Computed values

Formula, Space group, System, Theory, Remark, Result
amorphous 2:1:3 indium-gallium-zinc oxide, -, "O atom (bonded to 1 In, 1 Ga and 2 Zn at 1.88 to 2.31 Å), melt-quench model no. 4, without defects", r²SCAN with semicore states, such values missed their lab check; a learned potential made the glass, ¹⁷O C_Q 1.78 MHz
a-Hf2Si2O5N2, -, "one triplet O2 molecule, at the bottleneck of one simulation cell, centered 1.23 Å from the nearest atom of the unperturbed glass, shortest guest–host contact O···Hf 2.16 Å", PBE0-D3(BJ) on r²SCAN+rVV10 geometries, "not checked against measurements; a learned potential made the glass; bonds of the glass change; the search can miss sites where the gas takes an electron or reacts; for the intact gas, which may also react with the glass; what the saddle joins is unconfirmed; the gas is partly an ion, which semilocal DFT favours; some of the gas's spin passes to the glass; the top is approximate, as no saddle converged", E_a for permeation (highest transition state on the easiest route through the glass vs. the free gas) 2.96 eV; migration barrier from the lowest-energy site to the highest saddle point on the most favorable path through the glass 2.87 eV
wurtzite GaN, P6_3mc, "Fe_{Ga}–F_{N} complex, charge +1, spin 2, about Cs symmetry, nucleus: Ga with 4 N at 1.94 to 1.95 Å, 3.01 Å from the atom with the most spin, mean of 2 alike", DD-PBE0 on HSE06 geometries, -, ⁶⁹Ga nuclear quadrupole coupling eQV_zz/h -2.70 MHz; atomic spin population (Voronoi partitioning) 0.008 electrons
the reaction HfCp2Cl2* + SiI3* → HfCp2Cl* + SiClI3* on Si-terminated HfSi(210) (axes b < c < a), -, -, RPBE//rev-vdW-DF2, this method puts whole depositions too far uphill; an adsorbate has partly split; a pose with a barely broken bond is lower, ΔE of reaction with adsorbates at infinite separation 1.52 eV
2H-stacked MoTe2 (P63/mmc) in which phosphorus substitutes for 1.56% of the tellurium atoms (impurity density 4.1×10²⁰ cm⁻³), -, "layered crystal in bulk form, ordered neutral dopants, lattice vectors from the r2SCAN+rVV10-relaxed undoped crystal", r²SCAN+rVV10, not checked against measurements, average linear lattice expansion if the cell were free to relax -0.145 %; stress-free strain along c -0.314 %; strain normal to the c axis if the cell were allowed to relax -0.060 %; relative change in lattice parameter per unit dopant concentration -3.57 Å³; calculated strain-only band gap change ΔE_g on doping -0.015 eV
shorted MIM capacitor with a wurtzite Al0.67Sc0.33N(0001) dielectric and Pt(111) electrodes, -, "8-cation-plane film, zigzag-chain ordered alloy, fcc Pt electrodes strained in-plane to match the film, sharp interfaces, single domain, Ta monolayer in place of the interfacial Pt plane of the top electrode, P directed toward the top interface", r²SCAN+rVV10, not checked against measurements; an electrode reconstructed, out-of-plane electric field in the film (negative when opposite to the polarization) -0.3 MV/cm
reaction in which H2O2 in water oxidizes the zinc–sulfur bond of the ZnS model cluster Zn(OH)(H2O)2-SH, -, "3 more waters included explicitly, 1 mol dm⁻³ etchant, oxidation proceeds stepwise", ωB97M-V/SMD//B3LYP-D4, "this method missed its lab check; probably too high, as this functional overestimates saddles with a long O-O bond; the metal has fewer neighbors than in many solids, so may react far more easily than its film; the metal may hold too few waters; ωB97M-V's barriers on metals are below measured ones", "overall free-energy barrier ΔG‡ (25 °C, largest climb from the reactants or any earlier minimum) 126.1 kJ mol⁻¹; lg(k/s⁻¹) per bond from Eyring theory at 25 °C and c(etchant) = 1 mol/L -9.3"
Pt, Fm-3m, Ru on Pt's site at the coherent twin boundary on (111), PBEsol on r²SCAN geometries, not checked against measurements; this method finds another magnetic state, "segregation energy at the site closest to the fault plane (negative = bound) -0.009 eV; minimum segregation energy among sites near the fault, negative if attractive -0.025 eV"
B3 AlP, -, "O_{i}, q = -2", r²SCAN + T-matrix, not checked against measurements; the defect's scattering is probably a little low; a charged defect's resonance can depend on the cell's size, "lowest resonance frequency of phonon scattering from scattering phase shifts, sharp and broad resonances alike 5.1 THz"
HCO adsorbed on Al/Ru-terminated RuAl(110), -, -, rev-vdW-DF2, -, nearest-neighbour C_ads–Ru_surf distance 2.00 Å; nearest-neighbour C_ads–Al_surf distance 2.55 Å; nearest-neighbour O_ads–Al_surf distance 1.89 Å; nearest-neighbour O_ads–Ru_surf distance 2.28 Å; C–H bond length in the adsorbate 1.10 Å; C–O bond length in the adsorbate 1.37 Å
SiO2 on Si(001), -, "Si dangling bond (backed by three Si, a centre of the Pb family) near the interface, 0.9 Å into the Si from interface 1, total charge 0, reaction: Si-H + H2O → Si-OH + H2", HISS + transition-state theory with a kT/h prefactor, one path at one site in one model; the reactants have a lower arrangement; not checked against measurements, "common logarithm of the forward rate coefficient in s⁻¹, with zero-point correction, at 125 °C -4.5; common logarithm of the forward rate coefficient in s⁻¹, with zero-point correction, at 400 °C 2.8"
bixbyite-structure In2O3(111) surface hydroxylated with 3.4 bridge-bonded OH per nm², -, "reaction O-InMe2* + O3 → O-InMe(CH2-OOOH)* (oxidant's insertion; following O-H* + InMe3 → O-InMe2* + CH4; the grafted In is bonded to one O and one OH of the surface), 1.78 nm² supercell", transition-state theory on r²SCAN+rVV10, not checked against measurements; a higher saddle may lie on the way; a lower path may exist; one determinant describes ozone poorly, "log10 r (r in s⁻¹ per free site), from the gas phase at 1 Torr and 100 °C 2.1; log10 r (r in s⁻¹ per free site), from the gas phase at 1 Torr and 200 °C 1.9; log10 r (r in s⁻¹ per free site), from the gas phase at 1 Torr and 300 °C 1.9; log10 r (r in s⁻¹ per free site), from the gas phase at 1 Torr and 400 °C 1.9; log10(k/s⁻¹) from the adsorbed state at 100 °C 3.6; log10(k/s⁻¹) from the adsorbed state at 200 °C 5.7"
Al(N(CH3)2)2(iPr-amd) adsorbed on Al-terminated Ni2Al3(10-11), -, "iPr-amd: N,N'-diisopropylacetamidinate", detailed balance with unit sticking on rev-vdW-DF2, this method missed its lab check on binding energies, lg(k_des/s⁻¹) at T = 200 °C -3.2; lg(k_des/s⁻¹) at T = 300 °C 1.3; lg(k_des/s⁻¹) at T = 400 °C 4.4
reaction Al(CH3CH(CH2)CH3)3* → Al(CH3CH(CH2)CH3)2* + CH3CH(CH2)CH3* on Al/Ni-terminated NiAl(110) precovered with 1.2 iPr-amd per nm², -, "1.64 nm² cell, iPr-amd: N,N'-diisopropylacetamidinate", rev-vdW-DF2, this method missed its lab check on clean surfaces' barriers; getting through the layer probably has a higher barrier; it binds differently on the clean surface, "transition-state destabilisation relative to the clean surface, both energies referenced to the gas (positive = less stable) 0.93 eV"
InAl3As4, P-43m, "Mo_{i}, atomically ordered alloy", r²SCAN, the spin is unsure; a lower state may be missing, "local magnetic moment on the Mo atom in charge state +1, within its PAW sphere 0.73 μ_B"
zinc-blende SiGe, -, "Co_{Si}, an ordered alloy, charge 0, spin 1/2, about C3v symmetry, nucleus: Ge with 4 Si at 2.39 to 2.40 Å, 6.05 Å from the atom with the most spin, mean of 3 alike", DD-PBE0 on HSE06 geometries, may be spin-contaminated, atomic spin population (Voronoi partitioning) 0.013 electrons